When rhombohedral Na$_{3}$Ce$_{3}$SnS$_{8}$ [No. 166] is calculated with r2SCAN+rVV10, the field gradient Vzz (Na) is -0.22 ×10²¹ V/m², the field gradient's asymmetry (Na) is 0.23, the quadrupole coupling size (Na) is 0.556 MHz, the highest NQR line (Na) is 0.280 MHz, the field gradient Vzz (Sn) is -1.10 ×10²¹ V/m² and the field gradient's asymmetry (Sn) is 0.00.
When orthorhombic LuPt$_{2}$Si [No. 62] is calculated with r²SCAN, the field gradient Vzz (Pt) is -15.8 ×10²¹ V/m² and the field gradient's asymmetry (Pt) is 0.38.
When Ni3AuN [Cmmm] is calculated with r²SCAN, the field gradient Vzz (Au) is 0.84 ×10²¹ V/m², the field gradient's asymmetry (Au) is 0.22, the quadrupole coupling size (Au) is 11.1 MHz and the highest NQR line (Au) is 5.59 MHz.
When tetragonal YAu$_{4}$ [No. 87] is calculated with r²SCAN, the field gradient Vzz (Au) is -8.18 ×10²¹ V/m², the field gradient's asymmetry (Au) is 0.53, the quadrupole coupling size (Au) is 108 MHz and the highest NQR line (Au) is 56.6 MHz.